{"compound": "beta-GaS", "method": "r2SCAN+rVV10", "lattice thermal conductivity along the most conductive direction at 300 K (dispersion-corrected r2SCAN) [W m⁻¹ K⁻¹]": 39.5}
{"compound": "Ca2Ga2SeS4", "space_group": "P-3m1", "method": "r2SCAN+rVV10", "lattice thermal conductivity along the most conductive direction at 300 K (dispersion-corrected r2SCAN) [W m⁻¹ K⁻¹]": 10.6}
{"compound": "Sr2In2S5", "space_group": "P-3m1", "method": "r2SCAN+rVV10", "lattice thermal conductivity along the most conductive direction at 300 K (dispersion-corrected r2SCAN) [W m⁻¹ K⁻¹]": 7.1}
{"compound": "Ge2Te3", "space_group": "C2/m", "system": "temperature: 300", "method": "r2SCAN+rVV10", "lattice thermal conductivity along the most conductive direction at 300 K (dispersion-corrected r2SCAN) [W m⁻¹ K⁻¹]": 0.70, "direction-averaged phonon thermal conductivity of the isotopically pure crystal at 300 K from the Boltzmann transport equation with r2SCAN [W m⁻¹ K⁻¹]": 0.56, "τ_4ph⁻¹/τ_tot⁻¹ for heat-carrying modes (r2SCAN-BTE, T = 300 K) [%]": 22.4, "Λ50 at 300 K (phonon BTE, r2SCAN) [nm]": 3.8, "aa component of the lattice thermal conductivity tensor at 300 K (BTE with r2SCAN force constants) [W m⁻¹ K⁻¹]": 0.63, "lattice contribution to the thermal conductivity along b at 300 K (Boltzmann transport, r2SCAN meta-GGA) [W m⁻¹ K⁻¹]": 0.68}
{"compound": "PdSO3", "space_group": "P21/m", "method": "r2SCAN+rVV10", "lattice thermal conductivity along the most conductive direction at 300 K (dispersion-corrected r2SCAN) [W m⁻¹ K⁻¹]": 10.6}
{"compound": "NdNiCl", "space_group": "P-3m1", "method": "r2SCAN+rVV10", "lattice thermal conductivity along the most conductive direction at 300 K (dispersion-corrected r2SCAN) [W m⁻¹ K⁻¹]": 6.1}
{"compound": "AsSe2", "space_group": "C2", "method": "r2SCAN+D4", "lattice thermal conductivity along the most conductive direction at 300 K (dispersion-corrected r2SCAN) [W m⁻¹ K⁻¹]": 1.3}
{"compound": "Te2SO7", "space_group": "Pmn21", "method": "r2SCAN+rVV10", "lattice thermal conductivity along the most conductive direction at 300 K (dispersion-corrected r2SCAN) [W m⁻¹ K⁻¹]": 2.1}
{"compound": "InSiSe3", "space_group": "P-31m", "method": "r2SCAN+rVV10", "lattice thermal conductivity along the most conductive direction at 300 K (dispersion-corrected r2SCAN) [W m⁻¹ K⁻¹]": 4.3}
{"compound": "LuSbS3", "space_group": "P21/m", "method": "r2SCAN+D4", "lattice thermal conductivity along the most conductive direction at 300 K (dispersion-corrected r2SCAN) [W m⁻¹ K⁻¹]": 7.7}
{"compound": "ordered GeSe0.875S0.125", "space_group": "P-1", "method": "r2SCAN+D4", "lattice thermal conductivity along the most conductive direction at 300 K (dispersion-corrected r2SCAN) [W m⁻¹ K⁻¹]": 7.0}
{"compound": "alpha-Hg2MoO4", "space_group": "C2/c", "method": "r2SCAN+D4", "lattice thermal conductivity along the most conductive direction at 300 K (dispersion-corrected r2SCAN) [W m⁻¹ K⁻¹]": 3.7}